A N substitutional on O (NO) in B1 Ge1 Li1 O4 (I-4, No. 82) was studied in r2SCAN with HSE06 band edges, where its transition level above valence band (+3/+2) equals 0.30 eV, its transition level below conduction band (+3/+2) equals 6.48 eV, its transition level above valence band (+2/+1) equals 0.84 eV, its transition level below conduction band (+2/+1) equals 5.95 eV, its transition level above valence band (+1/0) equals 1.38 eV and its transition level below conduction band (+1/0) equals 5.40 eV.

The N–vacancy complex (NO–VO) in alpha-quartz GeO2 was studied in PBE0 (remark: N_O–v_O(+1) has rearranged away from the named sites; N_O–v_O(0) has rearranged away from the named sites), where its transition level above valence band (+1/0) equals 3.79 eV.